First-principles data

[r2SCAN] Pb3SnTe4 in C2/m (remark: doubtful): effective mass of electrons = 0.15 m_0
[revTPSS] Mg4HfSnO8 in #216: effective mass of electrons = 0.30 m_0
[r2SCAN] Rb3TlSi2Se6 in #1 (remark: doubtful): effective mass of electrons = 1.54 m_0
[PBEsol] LaScCu2O2Te2 in #99: effective mass of electrons = 0.88 m_0